Computed values

* KCoUSe3 (Cmcm): r2SCAN+rVV10 shifted to the HSE06 gap direct absorption coefficient at 589 nm 18 per μm
* LaAu2Ga (P6_3/mmc): r²SCAN V_zz(Au) 7.15 ×10²¹ V/m², η_Q(Au) 0.00
* KHf2(PO4)3 (R-3c), at 300 K: r²SCAN c-axis lattice thermal conductivity of a single 100 nm grain 1.2 W m-1 K-1
* Ti2O(PO4)2 (P-1), for T = 600 K: r²SCAN 4ph percentage of the scattering rate of heat-carrying modes 15, percent of lattice heat conduction due to interband phonon tunneling 33
* Mn4AuGaN2 (P-6m2): r²SCAN η_Q(N) 0.47
* Yb3AuO6 (P-1), 197Au Mössbauer spectrum: r²SCAN Au quadrupole splitting 1.40 mm/s, V_zz(Au) 12.7 ×10²¹ V/m², η_Q(Au) 0.51
* LaHgO2Br (P2_1/m): r²SCAN V_zz(Hg) -62.8 ×10²¹ V/m², η_Q(Hg) 0.16
* C8H6N2S6 (P2_1/c): r2SCAN+rVV10 shifted to the HSE06 gap index of refraction n for 589 nm light 1.77
* Fe2RhPt (P4/mmm): r2SCAN + SOC μ_orb of Fe (spins ∥ a) 0.057 Bohr magnetons
* KCr2TiO8 (C2/m): HSE largest magnitude of the magnetisation integrated over one Cr-centred atomic sphere 0.70 Bohr magnetons, largest magnitude of the magnetisation integrated over one Ti-centred atomic sphere 0.11 Bohr magnetons
* Cs3CePu2Se6 (C2/m): r2SCAN+rVV10 Cs 5p orbital occupancy per atom 6.0, mean energy of the filled cesium 5p states measured from the valence band edge -9.51 eV, Ce 5d orbital occupancy per atom 1.7, Ce 4f orbital occupancy per atom 1.2, mean energy of the filled cerium 4f states measured from the valence band edge -0.22 eV, Pu 6d orbital occupancy per atom 2.0
* Ca2AuZn4Si3 (P-4m2): r²SCAN V_zz(Au) -14.5 ×10²¹ V/m², η_Q(Au) 0.00
* Ba5NbN4F2 (Amm2): HSE computed band gap 0.79 eV
* La6CoIrAu2 (P21/c), 193Ir Mössbauer spectrum: r²SCAN Ir quadrupole splitting -1.92 mm/s, V_zz(Ir) -11.6 ×10²¹ V/m², η_Q(Ir) 0.66
* MgSe2O7 (P-1), for T = 300 K: r²SCAN κ_L ∥ a (within one 100 nm grain) 2.4 W m-1 K-1, lattice thermal conductivity along the b axis within a single 100 nm grain 1.9 W m-1 K-1, c-axis lattice thermal conductivity of a single 100 nm grain 1.4 W m-1 K-1
* Ca8N5 (F-43m): r²SCAN formation enthalpy -0.90 eV atom⁻¹
* cubic Ge (100)/tetragonal Si3Ge (110) [diamond structure (100)] interface, coincidence cell 2: r2SCAN+rVV10 with HSE06 band edges (remark: not checked against measurements) barrier height for holes going from Ge to Si3Ge 0.59 eV, barrier height for electrons going from Si3Ge to Ge 0.44 eV
* Ti3Au4Sn4 (I-42m): r²SCAN V_zz(Au) 4.71 ×10²¹ V/m², η_Q(Au) 0.12, magnitude of the Au quadrupole coupling constant 62.3 MHz, highest nuclear quadrupole resonance frequency of gold 31.2 MHz
* MnIrPtGa (I-4m2), 193Ir Mössbauer spectrum: r²SCAN Ir quadrupole splitting 2.31 mm/s, V_zz(Ir) 15.0 ×10²¹ V/m², η_Q(Ir) 0.00
* Dion–Jacobson CsBiNb2O7: r²SCAN root-mean-square displacement of Cs along one axis at 298 K 0.135 Å, root-mean-square displacement of Bi along one axis at 298 K 0.090 Å, root-mean-square displacement of Nb along one axis at 298 K 0.070 Å, root-mean-square displacement of O along one axis at 298 K 0.099 Å
* ordered Mg0.25Cd0.75Te (I-42m), Cd(i) center, growth conditions most conducive to defect formation: r2SCAN+rVV10 with HSE06 band edges (remark: further charges may be stable) defect formation energy at mid-gap 1.00 eV
* Mn3Ir4Al (Pmmm): r2SCAN + SOC magnetocrystalline anisotropy coefficient 4.61 MJ/m³, magnetocrystalline energy 1.1 meV per magnetic atom
* V6O5F19 (P1): r2SCAN+U+rVV10 E_hull 19 meV per atom
* CaPt2Si (Pnma): r²SCAN V_zz(Pt) -20.3 ×10²¹ V/m², η_Q(Pt) 0.93
* CuMg2GaSe4 (I-42m), Mn(Mg) center, growth conditions most conducive to defect formation: r2SCAN with HSE06 band edges formation energy in the +2 charge state with the Fermi level at the valence band maximum 0.78 eV, formation energy in the +1 charge state with the Fermi level at the valence band maximum 0.20 eV, formation energy in the 0 charge state with the Fermi level at the valence band maximum -0.01 eV
* Ti2WPt (P4/mmm): r²SCAN V_zz(Pt) -27.8 ×10²¹ V/m², η_Q(Pt) 0.00
* CoFeRh4S8 (F-43m), neutral V(Rh) center, Rh-rich chemical potentials: r²SCAN (remark: ends as Co on Rh's site beside a vacancy of Co) energy of formation 1.59 eV
* Sr2GaGeN (P2_1/m): HSE06 + SOC intrinsic S at T = 300 K along the principal axis with the smallest σ 36 μV K⁻¹
* tetragonal InGaP2 (100) [zincblende (110)]/cubic PbS (100) interface: r2SCAN+rVV10 with HSE06 band edges (remark: this method missed its lab check) barrier height for holes going from InGaP2 to PbS -0.17 eV, barrier height for electrons going from PbS to InGaP2 1.31 eV
* Ti4Ir2In5 (P2/m): r²SCAN elastic constant C25 2.7 GPa
* LaAuSb2 (P4/nmm): rVV10 C11 99.9 GPa, C12 45.8 GPa, C13 51.2 GPa, C33 78.3 GPa
* Ti2AuB2 (Cmmm): r²SCAN V_zz(Au) 13.2 ×10²¹ V/m², η_Q(Au) 0.55